DFT results

When AuSn3Sb2 (Immm) is calculated with r2SCAN+rVV10, the number of electrons in occupied 5s states per Sb atom is 1.7, the centroid of the occupied Sb 5s PDOS (E_F = 0) is -9.13 eV, the number of electrons in occupied 5p states per Sb atom is 3.2 and the centroid of the occupied Sb 5p PDOS (E_F = 0) is -3.26 eV.